DFT results

- amorphous phase of In-Ga-Zn-O with 2:3:1 cation stoichiometry, O atom (bonded to 1 Ga and 3 Zn; 2.95 Å from the defect) at interstitial H (charge +1; as a hydroxyl; nearest metals Ga at 2.4 Å, In at 2.4 Å, Zn at 2.5 Å, Ga at 2.6 Å and Ga at 2.9 Å): DFT-r2SCAN (remark: not checked against measurements; a learned potential made the glass; without the cell's charged background, about 0.2 eV higher per unit of positive charge; with the core hole its sign may differ) initial-state O 1s binding-energy shift (relative to its element's mean in the defect-free film) 0.62 eV, initial-state O 1s binding-energy shift (relative to the same atom without the defect) 0.00 eV